Calculated properties

| formula | case | functional | remark | mean inverse phonon lifetime at 2 THz from defect-induced force-constant changes alone [ns⁻¹] | mean inverse phonon lifetime at 3 THz from defect-induced force-constant changes alone [ns⁻¹] | mean inverse phonon lifetime at 4 THz from defect-induced force-constant changes alone [ns⁻¹] | mean inverse phonon lifetime at 6 THz from defect-induced force-constant changes alone [ns⁻¹] | mean inverse phonon lifetime at 8 THz from defect-induced force-constant changes alone [ns⁻¹] | mean inverse phonon lifetime at 12 THz from defect-induced force-constant changes alone [ns⁻¹] |
|---|---|---|---|---|---|---|---|---|---|
| 4H-SiC | Al in an interstitial position, 4H structure, charge state +3, electron-phonon scattering not included, defect density 1e20 cm^-3 | HSE06 (partly with r2SCAN force constants) + T-matrix and Boltzmann transport | the same calculation in r2SCAN missed its lab check on dopants that give free carriers; the defect's scattering is probably a little low | 0.051 | 0.28 | 1.0 | 7.8 | 87 | 200 |